- CaIn₆Sn [No. 123]: r2SCAN a-axis lattice constant 7.037 angstrom, c-axis lattice parameter 4.305 angstrom